DFT results

compound  symmetry  functional  remark  maximum zone-center phonon frequency (no LO-TO splitting) [cm-1]
rhombohedral K₂HF  R3̄m  SevenNet-0 (machine-learned potential)  without LO-TO splitting  664
orthorhombic Zr₃NbN₃  Cmcm  PET-OMat-S (machine-learned potential)  without LO-TO splitting  555
Zn5S2Te3  I-4m2  Stillinger-Weber (force field)  without LO-TO splitting  431
monoclinic Mo₃S₅Te  Cm  rVV10  without LO-TO splitting  422
InB3N4  P3m1  PBEsol  without LO-TO splitting  1194
InGaSb2  I-42d  PBEsol  without LO-TO splitting  211
tetragonal BPSe₄  I4̄  PBEsol  without LO-TO splitting  606
tetragonal BaAuAl₂Ge  I4mm  PBEsol  without LO-TO splitting  281